CrFe₄ (Fmmm, no. 69), (011) surface plane by r2SCAN -> vacuum work function 4.38 eV
Na2CuO2 (Immm), neutral O vacancy, O-rich by r2SCAN -> formation enthalpy 3.27 eV
MoSb₂Se (P2₁/c, no. 14), (001) surface plane by r²SCAN+rVV10 -> surface energy σ 0.57 J/m2
Os₂NbGa (Fm3̄m, no. 225), (311) surface plane by r2SCAN -> surface energy σ 3.02 J/m2
ScMn₆Sn₆ (P6/mmm, no. 191), (0001) surface plane by RPBE -> RPBE adsorption energy of CO -1.14 eV, RPBE adsorption energy of COOH -0.11 eV, E_ads(CO) − E_ads(COOH) (RPBE) -1.02 eV
TlBiF₄ (P2₁/m, no. 11) by HSE06 -> calculated energy band gap 4.64 eV
Tl₂ZrS₃ (P2₁/m, no. 11) by HSE06 -> calculated Eg^dir 1.42 eV, calculated band gap including spin-orbit coupling 1.40 eV
Lu₇Ru₂S₂ (Imm2, no. 44), (011) surface plane by r2SCAN -> surface energy σ 0.87 J/m2